tetragonal ordered Mg0.5Zn0.5Se (space group #115), Sn replacing Se, an ordered alloy by r2SCAN+rVV10 (remark: this charge state isn't settled) -> tin Bader net charge at a total defect charge of +4 0.89 e, tin Bader net charge at a total defect charge of +3 0.50 e, tin Bader net charge at a total defect charge of +1 -0.28 e, tin Bader net charge at a total defect charge of 0 -0.65 e, tin Bader net charge at a total defect charge of -1 -1.03 e
SnF4(001), top Sn atom (originally bonded to 6 F) carrying 3 CH3COO (the surface has 3 F fewer), 1.65 nm² cell by r2SCAN+rVV10 -> Bader partial charge on the tin atom 2.71 e, total ligand charge from Bader analysis -1.69 e, Δz(Sn), outward positive 1.87 angstrom, d_min(Sn–surface) 2.14 angstrom, residual coordination number of the Sn atom to the surface 2
bare rutile SnO2(110), top Sn atom (originally bonded to 5 O) carrying 1 OiPr (the surface has 1 H on its O atoms), 1.29 nm² cell by r2SCAN+rVV10 (remark: a state may be metastable; sensitive to the slab's thickness) -> Bader partial charge on the tin atom 2.59 e, total ligand charge from Bader analysis -0.59 e, Δz(Sn), outward positive 0.21 angstrom, d_min(Sn–surface) 2.07 angstrom, residual coordination number of the Sn atom to the surface 5
zinc-blende ZnS (space group F-43m), Sn on S's site by r²SCAN (remark: this charge state isn't settled) -> tin Bader net charge at a total defect charge of +2 0.33 e, tin Bader net charge at a total defect charge of +1 0.05 e